Task: estimate the r2SCAN meta-GGA result for cleavage on the (0001) plane of NbSi2 [No. 180] (C40 phase) (remark: this method missed its lab check; r2SCAN probably overstates the clean faces' magnetism; leaves out plastic flow and lattice trapping).
Answer: ideal brittle (Griffith) fracture toughness under mode I loading 1.39 MPa m^0.5

Q: What does r2SCAN meta-GGA give for cleavage on the (10-11) plane of LiNbO3 [No. 161] (in the LiNbO3 structure) (remark: this method missed its lab check; may depend on the slab's thickness; the slab may have begun to change phase, so it may depend on the thickness; leaves out plastic flow and lattice trapping)?
A: The ideally brittle (Griffith) mode I toughness, minimised over crack front orientation is 0.63 MPa m^0.5 and the mode I critical stress intensity factor from the Griffith criterion, maximized over crack-front directions is 0.64 MPa m^0.5.